We ran HISS on a Si dangling bond (backed by two O and one Si) with added CH3 near the interface of SiO2 on Si0.75Ge0.25(110) strained to Si (1.4 Å from interface 1 on the amorphous SiO2 side) (remark: one site in one model; the site was built around H, so may be tight; a lower structure may be missing; not checked against measurements) and found that its binding energy (positive if bound) relative to a free CH3 radical (charge 0 before and after) is 3.26 eV, its binding energy (positive if bound) relative to a free CH3 radical (Fermi level at the VBM of Si0.75Ge0.25) is 2.78 eV, its binding energy (positive if bound) relative to a free CH3 radical (Fermi level at mid-gap of Si0.75Ge0.25) is 3.26 eV and its binding energy (positive if bound) relative to a free CH3 radical (Fermi level at the CBM of Si0.75Ge0.25) is 3.26 eV.